Computed values

At the transition-state theory on RPBE with PBEsol's prefactor level, a single Ru adatom at a close-packed step of Ta(110) (remark: the same calculation in r2SCAN+rVV10 missed its lab check on barriers) shows a Γ_hop per path for step descent at 25 °C of 3.5e-17 s⁻¹, a Γ_hop per path for step descent at 100 °C of 2.1e-11 s⁻¹, a Γ_hop per path for step descent at 250 °C of 7.7e-05 s⁻¹ and a Γ_hop per path for step descent at 400 °C of 0.34 s⁻¹. According to transition-state theory on RPBE with r2SCAN+rVV10's prefactor, a single Rh adatom at a type-A step edge (square microfacet) of Ir(111) (remark: the same calculation in r2SCAN+rVV10 missed its lab check on barriers) has a Γ_hop per path for step descent at 25 °C of 5300 s⁻¹, a Γ_hop per path for step descent at 100 °C of 290000 s⁻¹, a Γ_hop per path for step descent at 250 °C of 2.8e+07 s⁻¹ and a Γ_hop per path for step descent at 400 °C of 3.5e+08 s⁻¹. According to transition-state theory on RPBE, a single Ta adatom at an A step (with a square microfacet) of Co(0001) (remark: the same calculation in r2SCAN+rVV10 missed its lab check on barriers) has a Γ_hop per path for step descent at 25 °C of 2.5e-06 s⁻¹, a Γ_hop per path for step descent at 100 °C of 0.0098 s⁻¹, a Γ_hop per path for step descent at 250 °C of 120 s⁻¹ and a Γ_hop per path for step descent at 400 °C of 22000 s⁻¹. According to transition-state theory on RPBE with PBEsol's prefactor, a single Cu adatom at an A-type step on Cu(111) with 50% Co in the edge row, at every other site (remark: the same calculation in r2SCAN+rVV10 missed its lab check on barriers; the added element's arrangement is assumed) has a Γ_hop per path for step descent at 25 °C of 21000 s⁻¹, a Γ_hop per path for step descent at 100 °C of 860000 s⁻¹, a Γ_hop per path for step descent at 250 °C of 5.8e+07 s⁻¹ and a Γ_hop per path for step descent at 400 °C of 6.1e+08 s⁻¹. At the transition-state theory on PBEsol level, a single Rh adatom at an A-type step on Rh(111) (remark: the same calculation in r2SCAN+rVV10 missed its lab check on barriers) shows a Γ_hop per path for step descent at 25 °C of 0.37 s⁻¹, a Γ_hop per path for step descent at 100 °C of 140 s⁻¹, a Γ_hop per path for step descent at 250 °C of 120000 s⁻¹ and a Γ_hop per path for step descent at 400 °C of 4.9e+06 s⁻¹. At the transition-state theory on r2SCAN+rVV10 with PBEsol's prefactor level, a single Ta adatom at a type-A step edge (square microfacet) of Ru(0001) (remark: this method missed its lab check on barriers; the slab's magnetism may be an artefact) shows a Γ_hop per path for step descent at 25 °C of 1.6e-08 s⁻¹, a Γ_hop per path for step descent at 100 °C of 0.00018 s⁻¹, a Γ_hop per path for step descent at 250 °C of 7.3 s⁻¹ and a Γ_hop per path for step descent at 400 °C of 2600 s⁻¹. According to transition-state theory on RPBE with PBEsol's prefactor, a single W adatom at a type-A step edge (square microfacet) of Pt(111) (remark: the same calculation in r2SCAN+rVV10 missed its lab check on barriers; the adatom is metastable, as it's lower once it enters or rearranges the surface) has a Γ_hop per path for step descent at 25 °C of 7.5e-10 s⁻¹, a Γ_hop per path for step descent at 100 °C of 1.7e-05 s⁻¹, a Γ_hop per path for step descent at 250 °C of 1.6 s⁻¹ and a Γ_hop per path for step descent at 400 °C of 950 s⁻¹. At the transition-state theory on PBEsol with r2SCAN+rVV10's prefactor level, an isolated W adatom at a close-packed step edge of Ag(100) (remark: the same calculation in r2SCAN+rVV10 missed its lab check on barriers; the adatom is metastable, as it's lower once it enters or rearranges the surface) shows a Γ_hop per path for step descent at 25 °C of 3.5e-07 s⁻¹, a Γ_hop per path for step descent at 100 °C of 0.0022 s⁻¹, a Γ_hop per path for step descent at 250 °C of 46 s⁻¹ and a Γ_hop per path for step descent at 400 °C of 11000 s⁻¹. At the transition-state theory on r2SCAN+rVV10 level, an isolated Al adatom at a close-packed step edge of Mo(110) (remark: this method missed its lab check on barriers; the slab's magnetism may be an artefact) shows a Γ_hop per path for step descent at 25 °C of 4.4e-05 s⁻¹, a Γ_hop per path for step descent at 100 °C of 0.12 s⁻¹, a Γ_hop per path for step descent at 250 °C of 1000 s⁻¹ and a Γ_hop per path for step descent at 400 °C of 150000 s⁻¹. According to transition-state theory on PBEsol with r2SCAN+rVV10's prefactor, a single Rh adatom at a close-packed step of W(110) (remark: the same calculation in r2SCAN+rVV10 missed its lab check on barriers) has a Γ_hop per path for step descent at 25 °C of 2.2e-09 s⁻¹, a Γ_hop per path for step descent at 100 °C of 3.4e-05 s⁻¹, a Γ_hop per path for step descent at 250 °C of 2.0 s⁻¹ and a Γ_hop per path for step descent at 400 °C of 920 s⁻¹. According to transition-state theory on r2SCAN+rVV10 with RPBE's prefactor, a single Ni adatom at an A-type step on Ni(111) (remark: this method missed its lab check on barriers) has a Γ_hop per path for step descent at 25 °C of 1200 s⁻¹, a Γ_hop per path for step descent at 100 °C of 88000 s⁻¹, a Γ_hop per path for step descent at 250 °C of 1.2e+07 s⁻¹ and a Γ_hop per path for step descent at 400 °C of 1.9e+08 s⁻¹. At the transition-state theory on RPBE with r2SCAN+rVV10's prefactor level, a single Al adatom at a close-packed step of Al(100) (remark: the same calculation in r2SCAN+rVV10 missed its lab check on barriers) shows a Γ_hop per path for step descent at 25 °C of 45 s⁻¹, a Γ_hop per path for step descent at 100 °C of 8000 s⁻¹, a Γ_hop per path for step descent at 250 °C of 2.9e+06 s⁻¹ and a Γ_hop per path for step descent at 400 °C of 7.7e+07 s⁻¹.